clean (100) surface of TiN, reaction C5H7O2* + H2O → Hacac + OH* at a full inhibitor layer of acetylacetone (enol) (bound by Hacac → C5H7O2* + ½ H2; 3.4 per nm²), 1.78 nm² surface unit cell, gas-phase pressure of 10 Pa; transition-state theory on r2SCAN+rVV10 (remark: this method missed its lab check on layers' densities and losses; no saddle was found); log10 of the reaction probability per collision (250 °C) -6.1